Computed values

Lu2MgO4(310) surface (Fd-3m) by r²SCAN → specific surface energy 1.40 J/m^2
SrBiFeTiO6(02-21) surface (R3) by r2SCAN+U → specific surface energy 1.01 J/m^2
ScNb3O6 (P6322), (0001) surface by r²SCAN (remark: may be polar) → specific surface energy 2.19 J/m^2
VSbO4 (vanadium antimonate) (I41md), temperature: 300, grain: 50 by r2SCAN+U → four-phonon contribution to the total scattering rate of heat-carrying phonons at room temperature (BTE, r2SCAN+U) 1.9 %, MFP above which phonons contribute half of κL at room temperature from the Boltzmann transport equation with r²SCAN+U 105.6 nm, ratio of polycrystalline (50 nm grains) to single-crystal lattice thermal conductivity at room temperature in r2SCAN+U 37 %
La3InPo6 (Cmc21), temperature: 900, bands: hse06, carriers: holes, doping: 19 by strained cells' stresses (r2SCAN) → P-wave modulus (AMSET input) 53 GPa
As2SeS2 (Pnma) by r2SCAN+rVV10 → average volume per atom 27.0 Å³ per atom
TlBi3Te2I6 (Pc) by r2SCAN+rVV10 → ΔEf -0.47 eV atom⁻¹
PoTe (P3221) by r2SCAN+rVV10 → D_calc 7.81 g/cm^3, E_hull (compound itself excluded from the hull) -13 meV/atom, atomisation energy per atom 2.50 eV atom⁻¹
HfRhIr2 (P4/mmm) by r²SCAN → average volume per atom 15.2 Å³ per atom
InAs2O6 (P-31m) by r2SCAN+rVV10 → ΔEf -1.38 eV atom⁻¹
CuBe2BS4 (I-4) by r²SCAN → average volume per atom 14.3 Å³ per atom
PtHfO4 (Imma) by r²SCAN → D_calc 10.45 g/cm^3, atomisation energy per atom 6.07 eV atom⁻¹
ordered Cd0.5Zn0.5Sb2(014) surface (P212121) by r²SCAN → specific surface energy 0.42 J/m^2
CuNbO3(10-11) surface (R-3c) by r²SCAN → valence band maximum below the vacuum level 5.55 eV
Hf4CN3 (I4/mmm) by r²SCAN → average volume per atom 11.8 Å³ per atom
Cu2WO4 (I41/amd) by r²SCAN → D_calc 5.93 g/cm^3, E_hull (compound itself excluded from the hull) 103 meV/atom, atomisation energy per atom 5.31 eV atom⁻¹
Y2Sc3Se5 (R-3m) by linear response in r2SCAN → EPC constant λ 1.11
Mn5FeAs2Se2 (P4mm) by r²SCAN → average volume per atom 18.8 Å³ per atom
BaDyAgTe3 (Cmcm), temperature: 300 by r2SCAN+rVV10 → highest principal lattice thermal conductivity (LTC) at room temperature from an r2SCAN phonon BTE calculation 1.93 W m-1 K-1, r2SCAN-BTE orientationally averaged lattice thermal conductivity at room temperature in the isotopically pure limit 1.37 W m-1 K-1, four-phonon scattering fraction for heat-carrying modes at room temperature from the Boltzmann transport equation with r2SCAN 11.0 %, phonon mean-free-path at a normalised accumulated thermal conductivity of 0.5 at room temperature (Peierls–Boltzmann equation, r²SCAN) 21.1 nm, phononic thermal conductivity κph parallel to the crystallographic a axis at room temperature from the BTE at the r2SCAN level 1.93 W m-1 K-1, component of the lattice thermal conductivity tensor along b at room temperature (DFT-r2SCAN, BTE) 0.94 W m-1 K-1
Lu2GeI2 (R-3m), temperature: 900, bands: hse06, carriers: electrons, doping: 19 by AMSET without the carriers' screening of phonons (r2SCAN's bands fitted to HSE06's, with spin-orbit coupling) → μe (AMSET, 900 K) 20 cm²/Vs, second-best-axis μn at 900 K computed with AMSET 30 cm²/Vs, POP share of the total electron scattering rate at 900 K (pure crystal) 95 %, intrinsic electron–polar-phonon scattering rate at 900 K 211.8 per ps, μe (n = 10¹⁹ cm⁻³, 900 K, AMSET) 19 cm²/Vs, electron conductivity σn at 900 K (10¹⁹ electrons/cm³, AMSET) 49 S/cm
LiLuSn (F-43m), temperature: 300, bands: hse06, carriers: holes, doping: 19 by perturbation theory (r2SCAN) → clamped-ion permittivity ε∞ used for AMSET transport calculations 11.9
CaMg2N2 (P-3m1) by Meep, on r2SCAN with the gap of HSE06 → wire-grid polarisation extinction ratio for 193 nm light 37.6 dB, pass-axis transmittance of the wire grid at 193 nm 26 %
Ba2Sn(100) surface (C2/m) by r²SCAN (remark: perhaps lowered by a distortion) → specific surface energy 0.52 J/m^2
BaRe2Os2B4 (P-4) by r²SCAN → ΔEf -0.16 eV atom⁻¹
TiRu4BeSi2(110) surface (I41/amd) by r²SCAN → WF 4.67 eV
Li2SrSiTe4 (I-42m) by HSE06+D3 → average volume per atom 27.7 Å³ per atom
Na3Li2Cu3Ti4O12 (P-62m) by a learned potential, harmonic, on a structure that the potential relaxed and DFT didn't → lowest zone-center optical phonon frequency (MLIP, imaginary shown as negative) 51 cm^-1, ML-potential frequency of the top Gamma-point phonon excluding the LO shift 777 cm^-1, minimum phonon frequency over cell-doubling q-points with a machine-learned interatomic potential (negative values denote imaginary frequencies) 33 cm^-1, wavenumber of the largest imaginary mode from a machine-learned force field (written as negative, 0 if absent) 0 cm^-1, maximum phonon frequency (machine-learning potential) 809 cm^-1, average phonon frequency from a machine-learning interatomic potential 353 cm^-1
CoSc2RhTe2 (P-4m2) by r²SCAN → incompressibility 120 GPa
AlSbO4 (aluminum antimonate) (P2/c) by r2SCAN with independent particles and G0W0's gap, where absorption reaches 1 per μm → absorption onset (α = 1 μm⁻¹) 5.33 eV
Sr3Ga3N5 (P-1), (21-2) surface by r²SCAN → specific surface energy 0.96 J/m^2
Fe9O10 (P-1) by r2SCAN+U → lowest optical phonon frequency at Γ 119 cm^-1
MgMoF6 (R-3) by r2SCAN+U+rVV10 → incompressibility 31 GPa